Computed values

## RbLiPbCl₆(112̄0) surface in P312, #149, 6.6 Å thick
HSEsol results
calculated minimum direct band gap: 3.063 eV

## ilmenite-type ZnTiO3 in R-3, In substituting for Zn, 1 in 8
revTPSS results
total magnetization of the cell: 0.996 μ_B
maximum local spin moment: 0.314 μ_B